With hybrid DFT (HSE06), we obtain for the Au_i defect in cubic ordered Mg0.75Cd0.25Te (space group #215) (an ordered alloy) a minimum Au–Te interatomic distance in charge state +1 of 2.74 Å.